Formula; Space group; Case; Theory; Remark; Result
ordered Ba₀.₅Ca₀.₅Mg₂P₂; Cmme; -; DFT-PBEsol; -; V/N 22.2 Å³/atom
Li3AgLu4Se8; P-3m1; -; DFT-HSE06; -; calculated bandgap energy 2.03 eV
Cu₃Ni₃Ir; I4mm; -; MACE-MPA-0 (machine-learned potential); without LO-TO splitting; highest phonon wavenumber at q = 0 (without LO–TO splitting) 258 1/cm
RuHfGe; Pnma; (100) in-plane biaxial strain of +1%; AM05; -; V/N 16.3 Å³/atom
VTiO₄; Pmn2₁; -; DFT-PBEsol; -; "DOS near EF (about ±0.4 eV) 0.309 states/eV per atom; spin polarisation near the Fermi level 90.65 %; Voigt–Reuss–Hill shear modulus 57.62 GPa; aggregate Young's modulus Y (VRH) 142.4 GPa; largest on-site spin moment 0.836 Bohr magnetons; polycrystalline Poisson's ratio ν (Hill average) 0.235"
BeMgSi₂As₄; I-4; (001) in-plane biaxial strain of -3%; MN15; -; calculated bandgap energy 3.03 eV
α-CoNaO₂; -; -; DFT (LDA); -; electron effective mass 1.04 m₀
AuSrO₂; R-3m; -; DFT-PBEsol; -; lowest ω_opt(Γ) (< 0 if imaginary) 107.0 1/cm
CaB₂F₈; P-3m1; (0001) in-plane biaxial strain of +1.6%; DFT-HSE06; -; calculated smallest direct gap 10.08 eV
RhCo₂Fe; Pnma; -; v2-sregTM; -; magnetic moment per atom 1.67 Bohr magnetons per atom
WMoP2Sb2; Cm; -1.2% biaxial strain in the (001) plane; MACE-MPA-0 (machine-learned potential); -; "ΔE vs. the undeformed cell 3.327 meV per atom; half-trace of the in-plane stress tensor (compression negative) -2.508 GPa"
Nb2Ge; I4/mmm; -; DFT-PBEsol; -; formation enthalpy -0.32 eV atom⁻¹
BiInCu₃Ni; P3m1; -; PET-OMat-S (machine-learned potential); "doubtful: it relaxed to a cell whose proportions differ from the given one's by over 8%; without LO-TO splitting"; highest phonon wavenumber at q = 0 (without LO–TO splitting) 203 1/cm
NiMo₇; Im-3m; lattice fixed to that of Ta₇Ni; DFT-PBEsol; -; magnetic moment per atom 0.00 Bohr magnetons per atom
Mn₂Ag₂NiO₆; R3; at p = 4 GPa; DFT-PBEsol; -; electron effective mass 1.34 m₀
Sr6AgIn; I4/mmm; -; DFT-r2SCAN; -; DOS near EF (about ±0.2 eV) 0.965 states/eV per atom